HfVS4 (space group C2/m), spin-polarized, FM by PBE+D3(BJ) → E_f -1.26 eV atom⁻¹
PbGe7 (space group I-42m) by PBE → E_f 0.08 eV atom⁻¹